Computed values

crystal	symmetry	system	functional	calculated band gap [eV]
(100) AlIn2As3 surface	I-4m2	8.5 Å film	DFT (PBEsol)	0.94
(001) NiPd surface	C2/m	17.3 Å film	DFT (PBEsol)	0.00
Ga2In3AlSe6	-	2D slab	HSE06 hybrid DFT	2.55
NbTa2Si6	C222	-	r2SCAN meta-GGA	0.00